- Sc₂Se₃ (#70): HSE06 atomic volume 24 Å^3/atom